crystal & system & method & remark & result \\
\hline
single Na adatom on TiN(111) with 1 ML of O occupying the sites of the next N layer & - & RPBE & the same calculation in r2SCAN+rVV10 missed its lab check on barriers; an idealized termination & minimum activation energy for surface diffusion by hopping 0.121 eV \\
polar orthorhombic (Pca21) HfO2 with Sr on 6.25% of the cation sites and compensating vacancies on 3.12% of the O sites & (111) film at +2% biaxial strain, one quasi-random Hf30Sr2O62 cell, uniform polarization reversal with oxygen crossing the cation planes, through Pbcm & HSE06 on r2SCAN+rVV10 geometries & not checked against measurements; the polar phase is strongly distorted & ferroelectric switching barrier 175.1 meV per formula unit \\